* Ce$_5$GeSb$_3$ (space group P6$_3$/mcm, #193): r²SCAN energy of formation -1.2 eV/atom
* half-Heusler ZrCoSb (space group F-43m): r²SCAN energy of formation -0.8 eV/atom
* ZrMoO$_4$ (space group I4$_1$/amd, #141): vdW-DF-cx density 6.69 g/cm³, energy above competing phases 193 meV/atom
* NaRh4Ge6 (space group I-42m): r²SCAN density 7.60 g/cm³, energy above competing phases 25 meV/atom, cohesive energy 4.62 eV/atom, states at Fermi level 0.19 per eV per atom
* NaErCl$_4$ (space group P2/c, #13): r²SCAN energy of formation -2.5 eV/atom
* In4SbS3 (space group I4/mmm): r²SCAN+rVV10 volume 23 Å³/atom
* KGd(CO$_3$)$_2$ (space group C2/c, #15): r²SCAN+rVV10 (remark: the magnetic order is undecided) largest atomic moment 6.87 μB, magnetisation 0.00 T, lead of parallel spins over the best other order 0.0 meV per magnetic atom
* Ni$_6$Zn$_5$Al (space group C2/m, #12), (001) facet, sites: 2: RPA, on RPBE's structures adsorption energy of CO in the RPA -1.17 eV
* Cd$_3$BeO$_4$ (space group Pmn2$_1$, #31): HSE06 net moment 0.0 μB/atom
* Y$_2$Ir$_3$Al (space group R-3m, #166): r²SCAN density 12.14 g/cm³, energy above competing phases -20 meV/atom, cohesive energy 6.52 eV/atom, states at Fermi level 0.47 per eV per atom
* ZrWO$_4$ (space group P-1, #2), (1-11) facet, against: TiO2: HSE06, as a correction to r²SCAN+rVV10 ionisation energy by HSE06 5.22 eV, electron affinity by HSE06 3.69 eV
* Zr$_8$O$_2$N (space group P-3m1, #164): r²SCAN share of the equilibrium shape on {0001} 17.3 %
* Nd$_5$Ir$_2$ (space group C2/c, #15), (11-1) facet: r²SCAN work function 2.8 eV
* V$_2$O$_3$ (space group Ia-3, #206): HSE06 energy of formation -2.8 eV/atom; vs observed: V2O3 (R-3c): formation enthalpy = -290 kcal/mol (298 K)
* L12 Pd$_3$Sn (space group Pm-3m, #221): r²SCAN energy of formation -0.5 eV/atom
* Sr$_3$In$_2$O$_6$ (space group I4/mmm, #139), (101) facet: DD-RSH-CAM, as a correction to r²SCAN (remark: the crystal distorts in a learned potential) electron affinity by DD-RSH-CAM 2.15 eV, ionisation energy by DD-RSH-CAM at the most stable face 5.61 eV